DFT results

ordered In₀.₂₅Al₀.₇₅P [P4̄3m]
functional: DD-RSH-CAM
theoretical smallest direct gap: 2.432 eV

ordered Sn₀.₂₅Si₀.₇₅ [P4̄m2]
functional: MS-PBEl
theoretical smallest direct gap: 0.854 eV

SrZrN2 [R-3m]
functional: GW (G0W0@r2SCAN)
theoretical smallest direct gap: 1.392 eV

SnC₂N₂Se₂ [P1̄], cell parameters taken from SnC₂N₂S₂
functional: HSE
theoretical smallest direct gap: 2.856 eV

RbLiCd3O4 [Cm], -0.5% uniaxial strain along [010]
functional: r²SCAN
theoretical smallest direct gap: 1.206 eV

CdLiSeI [R3m]
functional: PBEsol+D3
theoretical smallest direct gap: 1.392 eV

HfS2 [R-3m]
functional: evGW0@PBEsol
theoretical smallest direct gap: 3.285 eV

Sc2AsPSe8 [P1]
functional: r2SCAN+D3(BJ)
theoretical smallest direct gap: 0.712 eV